antimony tritelluride, Te primary knock-on atom (PKA), tetradymite structure, PKA bonded to 6 Sb, 140-atom supercell at 0 K, r2SCAN+rVV10 lattice constants, recoil direction [0.66 -1 0.34 -0.02], 48° off the nearest bond direction, impact parameter 0.9 Å to the Te atom 4.2 Å ahead | r²SCAN molecular dynamics (remark: not checked against measurements) | minimum recoil energy to leave any persistent lattice defect: 15.0 eV | TDE for Frenkel pair production (PKA or any other atom): 15.0 eV
WS2, recoiling S atom, 2H polytype, bonded to 3 W, 150-atom cell at 0 K, at r2SCAN+rVV10's lattice, kicked about 3° off [000-1], 128° from pointing at a bonded neighbour, on a line that passes 0.2 Å from the W atom 4.7 Å ahead | r²SCAN molecular dynamics (remark: not checked against measurements; not every stronger kick left damage) | minimum recoil energy to leave any persistent lattice defect: 8.69 eV | TDE for Frenkel pair production (PKA or any other atom): 8.69 eV
IGZO, O primary knock-on atom (PKA), layered structure with Ga/Zn ordering, lattice parameters b < a < c, bonded to 1 Ga and 3 In, 182-atom cell, 0 K, knock-on direction roughly 3° off [100], 62° away from the nearest bond direction, path passing 0.9 Å from the In atom 3.9 Å ahead | r²SCAN molecular dynamics (remark: this method missed its lab check in oxides; may be off, as a trajectory didn't conserve energy well; may depend on the k-points and the cell's size) | minimum recoil energy to leave any persistent lattice defect: 13.7 eV | TDE for Frenkel pair production (PKA or any other atom): 13.7 eV
tungsten diselenide, W primary knock-on atom (PKA), 2H polytype, coordination 6 to Se, 150-atom box at 0 K, r2SCAN+rVV10-relaxed lattice, recoil direction about 3° from [10-10], 65° away from a neighbour bond, impact parameter 1.5 Å relative to the W atom 2.9 Å ahead | r²SCAN molecular dynamics (remark: not checked against measurements) | minimum recoil energy to leave any persistent lattice defect: 28.4 eV | TDE for Frenkel pair production (PKA or any other atom): 28.4 eV